Simulation summary

Crystal  Case  Theory  Remark  Local spin population from Voronoi analysis [electrons]
Si  Ta at an interstitial site, charge +2, spin 3/2, about Td symmetry, nucleus: Si with 4 Si at 2.35 to 2.36 Å, 6.1 Å from the atom with the most spin, mean of 24 alike  PBEsol on HSE06 geometries  sensitive to the k-mesh  0.013